Within r2SCAN, TiTaMnCo in #216 is found to have a nearest-neighbour bond length d(Ta–Mn) of 2.61 Å, a nearest-neighbour bond length d(Ti–Co) of 2.61 Å and a nearest-neighbour bond length d(Ti–Mn) of 2.61 Å.

Fe2IrGe in #216 was studied in r2SCAN, where its nearest-neighbour spacing d(Fe–Fe) equals 2.56 Å, its nearest-neighbour bond length d(Fe–Ge) equals 2.56 Å and its nearest-neighbour bond length d(Fe–Ir) equals 2.56 Å.